DFT results

calcium chromite (Cmcm) was studied in hybrid DFT (HSE06), where its magnetic moment equals 0.0 μB/atom.
Within DFT (r2SCAN), Th₂Sc₂SnSiC (C2/m) is found to have a magnetic moment of 0.0 μB/atom.
Within DFT (r2SCAN), Ti₁₀Ga₄Sn₃ (Pmma) (remark: the magnetic order is undecided) is found to have a magnetic moment of 0.0 μB/atom.
YbHg₂In (Fm3̄m) was studied in r2SCAN+rVV10, where its magnetic moment equals 0.0 μB/atom.
Within DFT (r2SCAN), skutterudite cobalt triarsenide is found to have a magnetic moment of 0.0 μB/atom.
NpPt₃ (P6₃/mmc) was studied in DFT (PBEsol), where its magnetic moment equals 0.8 μB/atom.
Within DFT (r2SCAN), Ni₃In₂Si₂ (P2₁/m) is found to have a magnetic moment of 0.0 μB/atom.
CsLa₂Te₂F₃ (R3̄m) was studied in DFT (r2SCAN), where its magnetic moment equals 0.0 μB/atom.
Within DFT (r2SCAN), CuGeAsS (R3m) is found to have a magnetic moment of 0.0 μB/atom.
Within r2SCAN+rVV10, AgHg₂BSe₄ (I4̄) is found to have a magnetic moment of 0.0 μB/atom.
Within r2SCAN+rVV10, Sr₃AlO₄F (I4/mcm) is found to have a magnetic moment of 0.0 μB/atom.
Within r2SCAN+rVV10, KBa₂As (Cmcm) is found to have a magnetic moment of 0.0 μB/atom.